DFT results

Within DFT (PBEsol), the (11-20) surface plane of hexagonal ScHf (#187) is found to have a surface energy of 1.67 J/m².

a (110)-oriented orthorhombic CeRu2CP surface (Cmcm) was studied in r2SCAN meta-GGA, where its surface energy equals 1.77 J/m².